DFT results

formula	symmetry	method	magnetic moment [μ_B/atom]
VMg3Cs2F12	C2/m, No. 12	r²SCAN+U	0.06